Calculated properties

We ran rev-vdW-DF2 on the reaction Al(N(CH3)2)(CH3)2* → Al(CH3)2* + N(CH3)2* on Mo(321) and found that its Al-N separation at the saddle point for the dissociating bond is 2.56 Å, its imaginary frequency of the transition state (magnitude, rigid slab) is 138 cm^-1, its transition-state net Bader charge of the adsorbate is -0.29 e and its change in forward activation energy on including zero-point energy is -0.02 eV.